First-principles data

We ran DFT-PBEsol on a (110)-oriented surface of Sc4AsSe4 [I4/m, tetragonal] (film 18.0 angstroms in thickness) and found that its computed band gap is 0.00 eV. We ran N12 on a (10-10)-oriented surface of V3Mo2Cr4 [P-3m1, trigonal] (film 14.4 angstroms in thickness) and found that its computed band gap is 0.00 eV. We ran hybrid DFT (HSE06) on AgCuCdGeSe4 [C2, monoclinic] and found that its computed band gap is 0.80 eV. When a (100)-oriented slab of Cu5Zn2Al (thickness ≈ 7 Å, indexed as {110} in the underlying tetragonal cell, Ga substituted for the outermost Al) is calculated with HISS, the computed band gap is 0.00 eV.